First-principles data

Crystal, Symmetry, System, Method, Remark, Electron effective mass [electron masses]
GaAl2As3, Pmn21, -, TASK, doubtful, 0.33
In₂GaPAs₂, Pm, -, r2SCAN, -, 0.04
gamma-Ag₂WO₄, Fd3̄m, -, PBEsol, -, 0.57
SrI2, R-3m, "sheet, 1 layer", r2SCAN+D4, -, 0.61